First-principles data

UCe2Sr3N6 (C2/m) | r2SCAN meta-GGA | electrons per atom (filled shells, Ce 5d): 1.6 | band centre from the Fermi level (filled shells, Ce 5d): -3.03 eV | electrons per atom (filled shells, Ce 4f): 1.0 | band centre from the Fermi level (filled shells, Ce 4f): -1.19 eV | electrons per atom (filled shells, U 6d): 1.9 | band centre from the Fermi level (filled shells, U 6d): -3.38 eV
Cu2NiSnSe4 (P1) | r2SCAN meta-GGA | energy above hull: 23 meV/atom | cohesive energy: 3.56 eV/atom | density: 5.76 g/cm³ | formation energy with spin-orbit coupling: -0.329 eV/atom
Zr2Ca3O7 (Cmcm) | GW (G0W0@r2SCAN) | calculated band gap: 5.8 eV
Ag3Pd (Pm-3m) | r2SCAN meta-GGA | elastic constant (C11): 145 GPa | elastic constant (C12): 109 GPa | elastic constant (C44): 50.4 GPa
PdMnP (P4/nmm) | r2SCAN meta-GGA | calculated band gap: 0.0 eV
GaCo2Ti2 (Immm) | r2SCAN meta-GGA | mean Bader basin volume (Ti): 10.3 Å³ | mean Bader basin volume (Co): 15.8 Å³ | mean Bader basin volume (Ga): 15.2 Å³
Li2CaHfCl8 (P-1) | HSE06 hybrid DFT | calculated least direct gap: 5.06 eV | calculated band gap with spin-orbit coupling: 4.92 eV | calculated least direct gap with spin-orbit coupling: 5.04 eV
Ru2OBr8 (C2/m) | HSE06 hybrid DFT | calculated least direct gap: 0.90 eV | calculated band gap with spin-orbit coupling: 0.75 eV
Mn8O13F3 (P1) | r2SCAN+U | volume: 10 Å³ per atom
Ta2ZrTe6 (C2/m) | r2SCAN+rVV10 | wavelength (dip in reflectance): 500 nm | reflectance (dip in reflectance): 27 %
Be2Ag2NaF7 (R32) | r2SCAN meta-GGA | energy above hull: 44 meV/atom | cohesive energy: 4.33 eV/atom | density: 4.36 g/cm³
Rh3Cr2 (I4/mmm) | r2SCAN meta-GGA | mean spins with what they induce (Cr): 2.2 μB
Nb2CaF12 (C2) | r2SCAN+rVV10 shifted to the HSE06 gap | refractive index at 589 nm (nearly perpendicular to the ab plane): 1.56 | refractive index at 589 nm (at 5° from a): 1.58 | refractive index at 589 nm (along b): 1.58
Tb4OsBr4 (C2/c) | r2SCAN+rVV10 | nearest neighbours (Tb–Os): 2.89 Å | nearest neighbours (Tb–Br): 2.94 Å
rhombohedral cesium germanium bromide (R3m) | r2SCAN+rVV10 | mean Bader basin volume (Cs): 40.7 Å³ | mean Bader basin volume (Ge): 17.7 Å³ | mean Bader basin volume (Br): 38.5 Å³
Ru3FeY2 (R-3m) | r2SCAN meta-GGA | quadrupole coupling size (Ru): 37.9 MHz | highest NQR line (Ru): 10.7 MHz